H_i close to the Si(111)–SiO$_{2}$ boundary, on the a-SiO$_{2}$ side, 0.1 Å from interface 2, bonds to Si: 2 at charge +1, 1 at charge -1 by HSE06 (remark: one site in one model; a metastable level; this method missed its lab check) => +1/0 trap level above the silicon valence band edge 0.94 eV, (+1/0) charge transition level below the CBM of Si 0.19 eV, (+1/0) charge transition level above the a-SiO$_{2}$ VBM 4.58 eV, (+1/0) charge transition level below the CBM of amorphous SiO$_{2}$ 2.89 eV, 0/-1 trap level above the silicon valence band edge 0.86 eV, (0/-1) charge transition level below the CBM of Si 0.26 eV